{"compound": "tetragonal SnSi2Ge3", "space_group": "P-4m2", "system": "neutral Si monovacancy (site 1 of 2), 24-atom simulation cell, with respect to the elemental phases", "method": "r2SCAN+rVV10", "remark": "doubtful: it includes the strain energy of another functional's geometry", "formation energy E_f [eV]": 2.89}
{"compound": "Mg5Zn2In", "space_group": "Fmmm", "system": "neutral Mg interstitial, 32-atom cell, from the pure elements", "method": "DFT (LDA)", "remark": "doubtful: it includes the strain energy of another functional's geometry", "formation energy E_f [eV]": 0.68}
{"compound": "Cd5Zn3SSe7", "space_group": "R3m", "system": "neutral Zn vacancy (site 3 of 3), 48-atom cell, from the pure elements", "method": "DFT-r2SCAN", "formation energy E_f [eV]": 3.84}
{"compound": "Cu2In", "space_group": "Cmcm", "system": "neutral Cu vacancy, 36-atom cell, Cu-rich", "method": "DFT-r2SCAN", "formation energy E_f [eV]": 0.42}
{"compound": "monoclinic Ga5InMg6", "space_group": "C2/m", "system": "neutral Ga self-interstitial, 24-atom simulation cell, with respect to the elemental phases", "method": "DFT (LDA)", "remark": "doubtful: it includes the strain energy of another functional's geometry", "formation energy E_f [eV]": 0.61}
{"compound": "tetragonal Bi2AuY", "space_group": "P4/mmm", "system": "neutral Au antisite on the Bi site, 32-atom simulation cell, with respect to the elemental phases", "method": "DFT-r2SCAN", "formation energy E_f [eV]": -0.33}
{"compound": "hexagonal SnTaSe2", "space_group": "P63/mmc", "system": "neutral Ta monovacancy, 32-atom simulation cell, with respect to the elemental phases", "method": "DFT-HSE06", "remark": "doubtful: it includes the strain energy of another functional's geometry", "formation energy E_f [eV]": 4.06}
{"compound": "triclinic GaPO2S2", "space_group": "P1", "system": "neutral P antisite on the Ga site, 36-atom simulation cell, with respect to the elemental phases", "method": "MACE-MPA-0 (machine-learned potential)", "formation energy E_f [eV]": 2.42}
{"compound": "tetragonal Al2GaInSb4", "space_group": "P-42m", "system": "neutral Sb self-interstitial, 32-atom simulation cell, with respect to the elemental phases", "method": "PET-OMat-S (machine-learned potential)", "remark": "doubtful: the cell, or its vacuum, may be too small for this result", "formation energy E_f [eV]": 0.73}
{"compound": "tetragonal WBaO4", "system": "neutral F interstitial, 24-atom simulation cell, with respect to the elemental phases", "method": "r2SCAN+rVV10", "remark": "doubtful: it includes the strain energy of another functional's geometry", "formation energy E_f [eV]": -0.79}
{"compound": "RuPt2Ni2Al5", "space_group": "P4mm", "system": "neutral Ni vacancy (14-fold site), 40-atom cell, from the pure elements", "method": "PET-OMat-S (machine-learned potential)", "formation energy E_f [eV]": 1.32}
{"compound": "monoclinic AlIn5P4As2", "space_group": "Pm", "system": "neutral As antisite on the P site (site 3 of 4), 24-atom simulation cell, with respect to the elemental phases", "method": "DFT-PBEsol", "formation energy E_f [eV]": 0.09}
{"compound": "monoclinic Al3GaIn4N8", "space_group": "Pm", "system": "neutral In monovacancy (site 4 of 4), 32-atom simulation cell, with respect to the elemental phases", "method": "optB88-vdW", "remark": "doubtful: it includes the strain energy of another functional's geometry", "formation energy E_f [eV]": 5.75}
{"compound": "tetragonal Al5Ir", "space_group": "I4/mcm", "system": "neutral Ir monovacancy, 48-atom supercell, Al-rich conditions", "method": "r2SCAN+SOC", "remark": "doubtful: it includes the strain energy of another functional's geometry", "formation energy E_f [eV]": 1.59}
{"compound": "monoclinic AlGa2AsSb2", "space_group": "Pm", "system": "neutral Ga monovacancy (site 4 of 4), 24-atom simulation cell, with respect to the elemental phases", "method": "PET-OMat-S+D3(BJ) (machine-learned potential)", "formation energy E_f [eV]": 2.21}
{"compound": "trigonal Sn4TiSe10", "space_group": "P-3m1", "system": "neutral H interstitial, 45-atom simulation cell, with respect to the elemental phases", "method": "r2SCAN+D3(BJ)", "formation energy E_f [eV]": 0.84}
{"compound": "AuAg4Ga", "space_group": "Amm2", "system": "neutral Au vacancy, 36-atom cell, from the pure elements", "method": "DFT-PBEsol", "formation energy E_f [eV]": 1.06}
{"compound": "cubic In5Sr", "space_group": "F-43m", "system": "neutral In self-interstitial, 24-atom supercell, In-rich conditions", "method": "DFT (LDA)", "remark": "doubtful: it includes the strain energy of another functional's geometry", "formation energy E_f [eV]": -0.39}
{"compound": "Cu2InSe2S", "space_group": "Cc", "system": "neutral Se vacancy (next to 3 Cu and 1 In), 36-atom cell, from the pure elements", "method": "DFT (LDA)", "remark": "doubtful: it includes the strain energy of another functional's geometry", "formation energy E_f [eV]": 1.93}
{"compound": "orthorhombic Zn6S5Se", "space_group": "C222", "system": "neutral S monovacancy (site 3 of 3), 24-atom simulation cell, with respect to the elemental phases", "method": "r2SCAN+D4+SOC", "remark": "doubtful: it includes the strain energy of another functional's geometry", "formation energy E_f [eV]": 4.33}
{"compound": "tetragonal AlZr4As", "space_group": "P4/mcc", "system": "neutral N interstitial, 24-atom simulation cell, with respect to the elemental phases", "method": "revTPSS", "remark": "doubtful: it includes the strain energy of another functional's geometry", "formation energy E_f [eV]": -1.71}
{"compound": "tetragonal PtCoMo6", "space_group": "P4/mmm", "system": "neutral C interstitial, 32-atom simulation cell, with respect to the elemental phases", "method": "DFT-r2SCAN", "formation energy E_f [eV]": -0.67}
{"compound": "trigonal NbTaSi3C5", "space_group": "P3m1", "system": "neutral Li interstitial, 40-atom simulation cell, with respect to the elemental phases", "method": "OFR2", "remark": "doubtful: it includes the strain energy of another functional's geometry", "formation energy E_f [eV]": 0.66}
{"compound": "triclinic Ga3Ni2Ca3", "space_group": "P-1", "system": "neutral Ga antisite on the Ni site, 32-atom simulation cell, with respect to the elemental phases", "method": "DFT (LDA)", "remark": "doubtful: it includes the strain energy of another functional's geometry", "formation energy E_f [eV]": -0.22}